Within GGA-PBEsol, the (100) surface plane of Cr1 Fe1 Si2 Y1 in No. 119 (slab thickness = 7.7 Å) is found to have a density of states N(E) averaged over approximately EF ± 0.2 eV of 0.704 states/eV per atom, a spin polarisation of the electronic states near the Fermi level of -9.64 % and a maximum local spin moment of 2.433 μB.

The (010) surface plane of As1 Cs1 Zn1 in No. 12 (slab thickness = 6.3 Å) was studied in LDA+U, where its CBM depth below vacuum equals 3.1 eV.

Within r²SCAN, Be1 Li2 Se4 Si1 in No. 82 is found to have a heat of formation of -1.0 eV/atom.

LaCoIrGe2 in I-4m2 was studied in r²SCAN+rVV10, where its atomic volume equals 18 Å^3/atom.

Within MACE-MPA-0 (machine-learned potential), Rh_{Zn} in LiNbO3-type zinc metagermanate in No. 161 (on 1 of 8 sublattice sites) is found to have a substitution energy of 2.5 eV.

Within r²SCAN+D3(BJ), a neutral Te vacancy (site 1 of 2) in Cd2Hg2SeTe3 in Pmm2 (32-atom cell, from the pure elements) is found to have an energy of formation of 1.9 eV.

N_{C}[0] in C1 Hf2 N5 Nb4 in No. 156 (supercell of 48 atoms) was studied in r²SCAN, where its density of states N(E) averaged over approximately EF ± 0.4 eV equals 0.288 states/eV per atom.

Within r²SCAN, the (10-10) surface plane of Cu3 Si2 Sr1 in No. 194 (slab thickness = 10.4 Å) is found to have a density of states N(E) averaged over approximately EF ± 0.2 eV of 0.319 states/eV per atom.

Sc substituting for Ti in Mg2TiPd9 in P4/mmm (1 in 4) was studied in optPBE-vdW, where its substitution energy equals -0.7 eV.

Within GGA-PBEsol, a (110) slab of Cu1 Ni1 Y1 (~9 Å thick, indexed on the ordered crystal's axes, outermost Cu replaced by Zn) is found to have a work function φ of 3.4 eV.

Ca_{Sn}[0] in Al4 Ca3 Sn2 in No. 157 (supercell size: 54 atoms, reference: pure elements) was studied in GGA-PBEsol, where its energy of formation equals 2.4 eV.

The (111) surface plane of Ca2 H6 Ru1 in No. 225 (slab thickness = 4.1 Å) was studied in r²SCAN+D3(BJ)-ATM, where its valence band maximum below the vacuum level equals 3.9 eV.